Calculated properties

Crystal & Space group & Method & Remark & Magnetic moment [μB per atom] \\
\hline
cubic Ta$_2$OF$_4$ & Im$\bar{3}$m & DFT-r2SCAN & - & 0.09 \\
orthorhombic Li$_2$GeSe$_3$ & Pmmn & DFT-r2SCAN & - & 0.00 \\
tetragonal Ta$_2$ZnAl$_5$ & P4/mmm & DFT-r2SCAN & - & 0.00 \\
AgPb2Mg2V3O12 & I41/acd & r²SCAN+U & - & 0.00 \\
monoclinic ZnGeAsP & Cc & DFT-r2SCAN & - & 0.00 \\
RbK2Na6Bi3 & #164 & r²SCAN+rVV10 & - & 0.00 \\
tetragonal ZnPdIn$_2$Te$_4$ & I$\bar{4}$2m & DFT-r2SCAN & - & 0.00 \\
tetragonal Sr$_4$La$_4$Al$_6$WSiO$_{24}$ & P4mm & DFT-r2SCAN & - & 0.00 \\
tetragonal ordered Mg$_{0.5}$Hg$_{0.5}$Se & I$\bar{4}$2d & DFT-r2SCAN & - & 0.00 \\
tetragonal LaAg$_6$In$_6$ & P4/nbm & DFT-r2SCAN & - & 0.00 \\
CuBe3AlO5 & P3m1 & r²SCAN+U & - & 0.00 \\
cubic Mo$_3$AlC$_3$ & Pm$\bar{3}$m & DFT-r2SCAN & - & 0.00 \\
2H-AuAlO$_2$ & - & r²SCAN+rVV10 & - & 0.00 \\
cubic ZnTe$_2$ & Pa$\bar{3}$ & r²SCAN+rVV10 & - & 0.00 \\
rhombohedral Bi$_6$PoO$_{12}$ & R$\bar{3}$ & DFT-r2SCAN & - & 0.00 \\
HfB2O5 & P1 & DFT-r2SCAN & - & 0.00 \\
monoclinic MgAl$_2$Zr$_7$N$_{11}$ & Cm & DFT-PBEsol & - & 0.00 \\
Hf2Ta2C2AsP & P-6m2 & DFT-PBEsol & - & 0.00 \\
tetragonal ScNbO$_4$ (scandium orthoniobate) & I4$_1$/a & DFT-HSE06 & - & 0.00 \\
rhombohedral Ir$_4$Cu & R$\bar{3}$m & DFT-r2SCAN & - & 0.00 \\
PaNbO5 & Pnma & revTPSS & - & 0.00 \\
rhombohedral MgSnN$_2$ (magnesium tin nitride) & R$\bar{3}$m & DFT-r2SCAN & - & 0.00 \\
Ru2ZnB2 & #65 & DFT-r2SCAN & - & 0.00 \\
monoclinic K$_2$PdV$_2$O$_7$ & C2/c & r²SCAN+rVV10 & - & 0.00 \\
trigonal MgBeMn$_2$Ga$_3$AlMo$_3$O$_{16}$ & P3m1 & DFT-HSE06 & - & 0.00 \\
orthorhombic PbGe$_2$Te$_3$ & Cmc2$_1$ & r²SCAN+rVV10 & - & 0.00 \\
rhombohedral Mn$_3$FeGe$_4$ & R3 & DFT-r2SCAN & the magnetic order is undecided & 1.18 \\
monoclinic Tl$_2$AgAuGe$_2$Te$_6$ & C2/c & DFT-r2SCAN & - & 0.00 \\
trigonal BiRh$_3$S$_6$ & P$\bar{3}$1c & DFT-r2SCAN & - & 0.00 \\
monoclinic Li$_2$CuO$_3$ & C2/m & r²SCAN+U & the magnetic order is undecided & 0.17 \\
rhombohedral SrZr(BO$_3$)$_2$ & R$\bar{3}$ & DFT-r2SCAN & - & 0.00 \\
monoclinic TaVMoSi$_6$ & P2 & DFT-r2SCAN & - & 0.00 \\